Simulation summary

Compound & Space group & Functional & Remark & E_f [eV atom⁻¹] & lab value \\
\hline
BaSrZnAsSb & Pm & r2SCAN meta-GGA & - & -1.07 & - \\
LaYTa2O8 & P2 & N12 & doubtful: it includes the strain energy of another functional's geometry & -3.22 & - \\
Sr4SbAs & P4/mmm & AM05 & - & -0.75 & - \\
TiMoRu2 & Cmcm & DFT (PBEsol) & - & -0.28 & - \\
SnSiGe2 & Pmc21 & MACE-MPA-0 (machine-learned potential) & - & 0.06 & - \\
Sc2NiZn & Amm2 & HSE06 hybrid DFT & - & -0.37 & - \\
InSbS3 & Cmc21 & r²SCAN+D3(BJ) & - & -0.56 & - \\
calcium fluosilicate & R-3 & r²SCAN+D3(BJ)-ATM & - & -3.79 & CaSiF6 (tetragonal): formation enthalpy = -2824 kJ/mol, or -3.659 eV/atom (298.15 K) \\